Computed values

Task: estimate the hybrid DFT (HSE06) result for a Si atom (bonded to 1 H at 1.48 Å, 2 O at 1.61 to 1.64 Å and 1 Si at 2.36 Å; bonded to the added H; 0.6 Å into the Si from the interface) at a regular Si-Si bond with added 2 H (charge 0; 1.3 Å into the Si from the interface) in a stack of SiO₂/Si(001) (model 2) (remark: one small model of the interface; atoms move off their sites; the named bond stays whole, and another breaks).
Answer: ground-state intrinsic atomic orbital (IAO) charge on the silicon atom 1.12 e